| Formula | Space group | Method | Remark | Energy relative to the P4/ncc structure [meV/atom] |
|---|---|---|---|---|
| WS3 | Pm-3m, #221 | LDA | doubtful: it includes the strain energy of another functional's geometry | 314.6 |
| WSe3 | P4/nmm, #129 | revTPSS | doubtful: it includes the strain energy of another functional's geometry | 257.3 |